First-principles data

[DFT (LDA)] Zr4SnPN2 in P-6m2, neutral O interstitial defect (O_i), 32-atom cell: average DOS within approximately ±0.4 eV of the Fermi level = 0.356 states/eV per atom
[hybrid DFT (HSE06)] WTi3C4 in I4/mmm: average DOS within approximately ±0.4 eV of the Fermi level = 0.233 states/eV per atom
[vdW-DF3-opt2] MoCuAl4 in P4/mmm, Co incorporated on the Cu sublattice (Co_Cu), 1 in 4: average DOS within approximately ±0.4 eV of the Fermi level = 0.549 states/eV per atom
[DFT (LDA)] VIrAl2 in Fm-3m: average DOS within approximately ±0.4 eV of the Fermi level = 0.655 states/eV per atom, spin polarisation in the vicinity of the Fermi level = 63.88 %, maximum local spin moment = 2.047 Bohr magnetons
[DFT (r2SCAN)] Nb2MoSe2Te4 in P3m1, Cl incorporated on the Se sublattice (Cl_Se) (site 1 of 2), 1 in 8 (remark: doubtful: the cells may differ in a second way, such as a distortion that only some of them made, so their differences needn't come from the stated change): average DOS within approximately ±0.4 eV of the Fermi level = 0.660 states/eV per atom
[DFT (r2SCAN)] FePd3Au in C2/c: average DOS within approximately ±0.4 eV of the Fermi level = 0.632 states/eV per atom, spin polarisation in the vicinity of the Fermi level = -48.80 %, maximum local spin moment = 3.551 Bohr magnetons
[DFT-PBEsol] MnIr3 in P-6m2: average DOS within approximately ±0.4 eV of the Fermi level = 0.942 states/eV per atom
[TM] Zr3Ag3S8 in R-3m, Li incorporated on the Ag sublattice (Li_Ag) (6-fold site), 1 in 6: average DOS within approximately ±0.4 eV of the Fermi level = 0.219 states/eV per atom